## BaSnZr2O6 (P4/mmm)
PBEsol results
density: 6.177 g/cm³
mean distance to the nearest neighbour: 2.244 Å
lattice constant a: 4.158 Å
lattice constant c: 8.310 Å
mean distance from the Zr site to its 6 nearest neighbours: 2.079 Å

## ordered MgS0.8Se0.2 (R3m)
PBEsol results
theoretical band gap: 2.66 eV

## Ga4SbAs2P (P-42m)
PET-OMAD-S (machine-learned potential) results
volume: 23.4 Å³/atom

## HfZrTi2O8 (C222), +1.6% uniaxial strain along [001]
PBE results
remark: doubtful
mean electron effective mass: 0.74 m_e

## ordered Si0.5Ge2.5N4 (Pm), (001) biaxial strain, ε = -3%
PBEsol+D3(BJ) results
theoretical smallest direct gap: 2.708 eV

## Mo3Fe3Al2C2 (P-4m2)
MACE-MPA-0 (machine-learned potential) results
volume: 12.3 Å³/atom

## Ba2TiRuO6 (P4/mmm), -1.5% biaxial strain in (001), no Poisson relaxation
TPSS results
density of states within about 0.2 eV of the Fermi level: 0.311 states/eV per atom
spin polarisation near the Fermi level: 23.11 %

## ordered W0.75Mo0.25O3 (R-3)
PBE results
volume: 14.0 Å³/atom

## SbTaS4 (P3m1)
LDA results
remark: doubtful: it includes the strain energy of another functional's geometry
formation energy: -0.66 eV/atom

## ordered Cd0.5Zn0.5S (P3m1)
GW (G₀W₀@PBEsol) results
theoretical smallest direct gap: 2.372 eV

## ordered Ta0.5Nb0.5Co3 (P-6m2), uniaxial strain ε = +1.5% along [11-20]
PBEsol results
density of states within about 0.2 eV of the Fermi level: 0.997 states/eV per atom

## Al4TeSe2S (P3m1)
SevenNet-l3i5+D3(BJ) (machine-learned potential) results
formation energy: -0.59 eV/atom